LAK on r²SCAN geometries run on amorphous InGaZnO4, Ga atom (neighbours O at 1.84, 1.86, 1.88 and 1.88 Å; nearest metal In at 2.93 Å; 2.84 Å from the defect) at interstitial H (charge +1; as a hydroxyl; nearest metals Ga at 2.5 Å, Zn at 2.5 Å, Zn at 2.7 Å, Ga at 2.7 Å and Ga at 2.8 Å) (remark: such values missed their lab check; a learned potential made the glass; includes a lasting rearrangement of the glass) finished: quadrupole coupling C_Q of ⁷¹Ga = 18.7 MHz, field-gradient asymmetry η = 0.46